With PBEsol, with HSE06's band energies, we obtain for BaSm2PtO5 (P4/mbm) an n-type weighted mobility μn(md*/m0)^(3/2) of 33 cm²/Vs and an electron mobility along the c axis of a tetragonal, trigonal or hexagonal crystal of 26 cm²/Vs.
With r2SCAN, we obtain for Hf2ZrO (P63/mmc) a bulk modulus K of 144 GPa.
Calculations on BaBS3 (P1) with r2SCAN yield a ΔHf of -1.28 eV/atom.
Calculations on Sc5Sb4Te (C2/m) (spin-orbit: if heavy) with the bands' velocities (r2SCAN, with PBEsol's spin-orbit correction) yield an unscreened plasma frequency ωp from the r²SCAN functional of 3.18 eV.
With r2SCAN, we obtain for Na4SnGe2S6(010) surface (C2) a surface formation energy of 0.22 J/m².
With Boltzmann equation in the hybrid HSE06, we obtain for ZnHfN2 (P3m1) a ratio of coherences' conductivity κC to total lattice thermal conductivity at 300 K (Boltzmann equation, HSE06) of 2.04 %, an anisotropy factor κ_lat(max)/κ_lat(min) at T = 300 K from the BTE with the HSE06 hybrid functional of 1.16, a smallest principal value of the lattice thermal conductivity tensor at 300 K (HSE06) of 9.10 W m-1 K-1, an average phonon linewidth-to-frequency ratio at 300 K from the Boltzmann transport equation with HSE06 of 2.91 % and an average lattice thermal conductivity at 300 K from the Boltzmann transport equation (HSE06) of 10.10 W m-1 K-1.
With r2SCAN+rVV10, we obtain for Heusler Co2MnSn a largest local moment of 3.38 Bohr magnetons, a μ_0M_s of 1.16 T, a modulus of the electron spin polarization P(EF) of 34 % and a min(E_non-FM) − EFM of 108 meV per magnetic atom. Measurements on it find an ordered moment of 3.6 μB (L2_1, for Mn). Measurements on Co2MnSn (Fm-3m) find a saturation magnetisation of 0.993 T (298 K, effective magnetisation, includes small anisotropy contribution; 100 nm film, ferromagnetic resonance).
With PBEsol, we obtain for Ag2CdGeS4 (Pna21) (temperature: 300) a lattice thermal conductivity along the most conductive direction at 300 K from the Boltzmann transport equation with PBEsol of 0.77 W m-1 K-1, an average lattice thermal conductivity of the isotopically pure crystal at 300 K (BTE, PBEsol) of 0.69 W m-1 K-1, a 4ph share of the total scattering rate of heat-carrying phonons in a PBEsol phonon BTE calculation at 300 K of 23.0 %, a PBEsol BTE phonon MFP at 50% thermal conductivity accumulation at 300 K of 36.6 nm, a PBEsol lattice thermal conductivity κa at T = 300 K from the Peierls–Boltzmann equation of 0.60 W m-1 K-1 and a BTE-calculated LTC parallel to the b axis at 300 K using the PBEsol functional of 0.70 W m-1 K-1.
Calculations on Nd3TmO6 (R-3) with Boltzmann equation in the hybrid HSE06 yield a ratio of coherences' conductivity κC to total lattice thermal conductivity at 300 K (Boltzmann equation, HSE06) of 4.50 %, an anisotropy factor κ_lat(max)/κ_lat(min) at T = 300 K from the BTE with the HSE06 hybrid functional of 1.11, a lowest principal lattice thermal conductivity (LTC) at 300 K from an HSE06 phonon BTE calculation of 9.12 W m-1 K-1, an average phonon linewidth-to-frequency ratio at 300 K from the Boltzmann transport equation with HSE06 of 1.81 % and a HSE06 lattice thermal conductivity κ_lat at 300 K, averaged over x, y and z of 9.76 W m-1 K-1.
Calculations on Ca3Bi2O (Cmcm) with r2SCAN+rVV10 yield a ρ of 5.83 g/cm3, a ΔE vs. competing phases of 38 meV/atom, a cohesive energy of the solid of 4.12 eV/atom and a DOS at the Fermi level of 0.13 per eV per atom.
Calculations on Ba5Ag2Bi (I4/mcm) with r2SCAN (remark: the magnetic order is undecided) yield a net spin moment of 0.04 μB per atom.
Calculations on Cu2MnSiS4 (Pmn21) with r2SCAN yield a bulk modulus K of 81 GPa.
Calculations on delafossite CuGaO2 (R-3m) with r2SCAN's bands fitted to HSE06's (with spin-orbit coupling) yield an input bandgap (HSE06+SOC) of 2.48 eV.
With r2SCAN+rVV10, we obtain for CsCl-type ScCu an Ep,mid/Ep,max of the three principal plasma energies of 1, a solar absorptance of a flat surface of 39 %, a luminous transmittance in daylight (10 nm film) of 54 %, a plasmonic quality factor −ε1/ε2 at 633 nm of 0.42, a R at 633 nm of 48 % and a variation of reflectance R with polarisation at 633 nm of 0 points.
Calculations on La2SmSi2 (P4/mbm) with r2SCAN+rVV10 yield a bulk modulus K of 66 GPa.
With r2SCANh, we obtain for ordered Mg0.8Hg0.2S (Cmc21) a volume per atom of 23.2 Å³ per atom.